formula	space group	case	theory	result	experiment
Ac$_2$InTe	Cmcm, #63	-	r²SCAN	density 7.74 g cm⁻³; ΔE vs. competing phases 6 meV atom⁻¹; atomization energy per atom 4.14 eV per atom; density of states at the Fermi level 0.34 per eV per atom	-
ErWC$_2$	Pnma, #62	-	r²SCAN	density 12.25 g cm⁻³; ΔE vs. competing phases -5 meV atom⁻¹; density of states at the Fermi level 0.28 per eV per atom	-
TaGa$_2$	P6$_2$22, #180	-	r²SCAN	density 10.77 g cm⁻³; ΔE vs. competing phases 210 meV atom⁻¹; atomization energy per atom 4.59 eV per atom; density of states at the Fermi level 0.49 per eV per atom	-
Ti$_6$Cr$_7$	R-3m, #166	-	r²SCAN	density 6.01 g cm⁻³; ΔE vs. competing phases 137 meV atom⁻¹; atomization energy per atom 3.90 eV per atom; density of states at the Fermi level 0.83 per eV per atom	-
Pd15TcSe32	P1	non-spin-polarized	r²SCAN	density 7.00 g cm⁻³; atomization energy per atom 3.39 eV per atom; density of states at the Fermi level 0.207 per eV per atom	-
Sr4BiZrV6O22	P1	-	r²SCAN	density 4.52 g cm⁻³; ΔE vs. competing phases 28 meV atom⁻¹; atomization energy per atom 5.98 eV per atom	-
monoclinic yttrium oxide hydroxide	-	-	r2SCAN+rVV10	density 4.63 g cm⁻³; ΔE vs. competing phases -25 meV atom⁻¹; atomization energy per atom 5.99 eV per atom	-
Mn$_4$Co$_5$Ga	C2/m, #12	-	r²SCAN	density 8.49 g cm⁻³; ΔE vs. competing phases 51 meV atom⁻¹; atomization energy per atom 4.09 eV per atom; density of states at the Fermi level 0.66 per eV per atom	-
ordered SnTe$_{0.25}$S$_{0.75}$	Pm, #6	-	optB86b-vdW	density 5.43 g cm⁻³; ΔE vs. competing phases 38 meV atom⁻¹	-
Sc$_{11}$VW$_{12}$O$_{48}$	P2/m, #10	-	r2SCAN+U	density 6.98 g cm⁻³; ΔE vs. competing phases 0 meV atom⁻¹	-
Cu$_{16}$Hg$_7$RhSi$_8$Te$_{24}$S$_8$	Cm, #8	-	r2SCAN+rVV10	density 6.31 g cm⁻³; ΔE vs. competing phases 75 meV atom⁻¹; atomization energy per atom 3.32 eV per atom; density of states at the Fermi level 0.00 per eV per atom	-
RbUI$_6$	R-3, #148	-	r2SCAN+rVV10	density 5.14 g cm⁻³; ΔE vs. competing phases -5 meV atom⁻¹; atomization energy per atom 3.08 eV per atom	-
BaSr$_{15}$Cu$_8$O$_{24}$	C2, #5	-	r2SCAN+U	density 5.53 g cm⁻³; ΔE vs. competing phases 4 meV atom⁻¹	-
SnHPO4	P21/c	-	r2SCAN+rVV10	density 4.06 g cm⁻³; ΔE vs. competing phases -22 meV atom⁻¹; atomization energy per atom 4.87 eV per atom	density = 4 g/cm³
ilmenite-type ZnMnO$_3$	-	-	r2SCAN+U+rVV10	density 5.77 g cm⁻³; ΔE vs. competing phases 2 meV atom⁻¹	-
Co$_2$Al$_9$	P2$_1$/c, #14	-	r²SCAN	density 3.71 g cm⁻³; ΔE vs. competing phases -17 meV atom⁻¹; atomization energy per atom 4.08 eV per atom; density of states at the Fermi level 0.23 per eV per atom	density = 3.572 g/cm³ (X-ray), cohesive energy = 3.88 eV per atom (derived from measured elemental cohesive energies and formation heat)
ordered Hf$_{0.75}$Zr$_{0.25}$O$_2$	I-42m, #121	-	r²SCAN	density 9.37 g cm⁻³; ΔE vs. competing phases 43 meV atom⁻¹; atomization energy per atom 7.70 eV per atom	-
CaAuIn	Pnma	-	r²SCAN	density 8.15 g cm⁻³; ΔE vs. competing phases -44 meV atom⁻¹; atomization energy per atom 3.40 eV per atom; density of states at the Fermi level 0.38 per eV per atom	-
Mg$_5$Pd$_3$	I4/mcm, #140	-	r2SCAN+rVV10	density 5.25 g cm⁻³; ΔE vs. competing phases 47 meV atom⁻¹; atomization energy per atom 3.31 eV per atom; density of states at the Fermi level 0.34 per eV per atom	-
RbTmW2O8	C2/c	-	HSE06	density 7.88 g cm⁻³; ΔE vs. competing phases 17 meV atom⁻¹	-
LiCu$_3$W$_4$O$_{16}$	P1, #1	-	r²SCAN	density 7.44 g cm⁻³; ΔE vs. competing phases 32 meV atom⁻¹; atomization energy per atom 5.64 eV per atom	-
TaRh7	Fm-3m	-	r²SCAN	density 13.28 g cm⁻³; ΔE vs. competing phases 33 meV atom⁻¹; atomization energy per atom 6.02 eV per atom; density of states at the Fermi level 1.01 per eV per atom	-
Ge$_2$As$_2$Te$_5$	P-3m1, #164	-	rev-vdW-DF2	density 6.25 g cm⁻³; ΔE vs. competing phases 7 meV atom⁻¹	density = 6.3 g/cm³ (trigonal, X-ray density)
ordered Zr$_{0.5}$Ti$_{0.5}$N	R-3m, #166	-	PBEsol	density 6.57 g cm⁻³; ΔE vs. competing phases 52 meV atom⁻¹; density of states at the Fermi level 0.38 per eV per atom	-
barium iridium trioxide	Cmcm, #63	-	r²SCAN	density 9.17 g cm⁻³; ΔE vs. competing phases 41 meV atom⁻¹; atomization energy per atom 5.32 eV per atom; density of states at the Fermi level 0.37 per eV per atom	BaIrO3 (9R, C2/m): density = 8.84 g/cm³ (crystallographic density)
MgNiSiO$_4$	Pnma, #62	-	r2SCAN+U	density 4.07 g cm⁻³; ΔE vs. competing phases 29 meV atom⁻¹	-
Hf$_3$ZnO	Cmcm, #63	-	r²SCAN	density 12.67 g cm⁻³; ΔE vs. competing phases 40 meV atom⁻¹; atomization energy per atom 5.91 eV per atom; density of states at the Fermi level 0.51 per eV per atom	-
BaLaPd2Sb2	P-3m1	-	r2SCAN+rVV10	density 7.38 g cm⁻³; ΔE vs. competing phases -20 meV atom⁻¹; atomization energy per atom 4.65 eV per atom; density of states at the Fermi level 0.27 per eV per atom	-
Ba$_6$As$_3$O$_2$	I4/mmm, #139	-	r2SCAN+rVV10	density 5.10 g cm⁻³; ΔE vs. competing phases 59 meV atom⁻¹; atomization energy per atom 4.42 eV per atom; density of states at the Fermi level 0.60 per eV per atom	-
Bi$_4$In$_{16}$OTe$_{12}$	Pm, #6	spin polarization neglected	r2SCAN+rVV10	density 7.28 g cm⁻³; atomization energy per atom 2.91 eV per atom; density of states at the Fermi level 0.292 per eV per atom	-
Hf$_2$Ta$_2$C$_3$	C2/m, #12	-	r²SCAN	density 13.48 g cm⁻³; ΔE vs. competing phases 39 meV atom⁻¹; atomization energy per atom 8.24 eV per atom; density of states at the Fermi level 0.28 per eV per atom	-
SrTcP	P4/nmm, #129	-	r2SCAN+rVV10	density 4.94 g cm⁻³; ΔE vs. competing phases 111 meV atom⁻¹; atomization energy per atom 4.82 eV per atom; density of states at the Fermi level 0.71 per eV per atom	-